* NaBiTi2O6 (space group P4mm): DFT-PBE B$_0$ 62 GPa